Simulation summary

Task: estimate the r²SCAN+rVV10 result for NH3 adsorbed on bare wurtzite-phase ZnO(10-10) (undissociated, 0.75 molecules/nm²).
Answer: shortest interfacial N-Zn bond, adsorbate N to substrate Zn 2.04 Å, N-H(ads)···O hydrogen bond length (shortest, H···O) 1.80 Å and maximum adsorption-induced N–H bond length change 0.026 Å